{"compound": "LaB2C2", "space_group": "P4/mbm", "system": "(101)-oriented surface, outermost layer half a layer of La, subsurface BC", "method": "r²SCAN", "tensile surface stress τ averaged over in-plane directions [N/m]": 0.8}
{"compound": "Cr2C", "space_group": "Pbcn", "system": "(023)-oriented surface, outermost layer Cr2C, subsurface Cr2C", "method": "r²SCAN", "tensile surface stress τ averaged over in-plane directions [N/m]": -0.2}